Computed values

ferroelectric lithium tantalate in R3c | r2SCAN | bulk modulus 134 GPa; vs measured: bulk modulus 126.36 GPa (trigonal, 298 K, adiabatic, Hill average of single-crystal elastic constants)
In3PTe2 in R3m | r2SCAN | formation energy -0.42 eV/atom